| compound | symmetry | system | functional | remark | result |
|---|---|---|---|---|---|
| monoclinic Pd₂GeSi | #11 | - | AM05 | - | DOS within ~0.2 eV of EF 0.257 states/eV per atom |
| rhombohedral lead niobate | #146 | - | r2SCAN | - | calculated minimum direct band gap 3.159 eV |
| CuC5N3H4S | P21 | - | PBE+D3(BJ) | - | directionally averaged hole effective mass (harmonic mean) 1.520 m_0 |
| WTaSe₄ | - | two-dimensional crystal, constrained to the TaWS₄ lattice | PBE | - | vacuum work function 5.30 eV |
| hexagonal In₄Ag | #187 | - | SevenNet-l3i5 (machine-learned potential) | without LO-TO splitting | maximum zone-center phonon frequency (no LO-TO splitting) 129 cm^-1 |
| trigonal ScIn₅N₆ | #157 | constrained to the In₅AlN₆ lattice | HSE06 | - | calculated minimum direct band gap 1.829 eV |
| cubic RhGd₄Mg | #216 | - | PBE+U | - | maximum spin magnetic moment on a single atom 7.070 Bohr magnetons |
| rhombohedral ZnMgO₂ | #166 | under uniaxial strain of -0.75% in the [0001] direction | rigid-ion Morse (force field) | - | average volume per atom 9.2 Å³ per atom |